First-principles data

Task: estimate the revPBE result for the (100) surface of HfO2 [P42/nmc] (7.2 Å film).
Answer: ionization energy 5.66 eV

Task: estimate the LAK result for a 2D sheet of AsGaSe2Te [#8] (1 ML) (remark: doubtful).
Answer: ionization energy 5.38 eV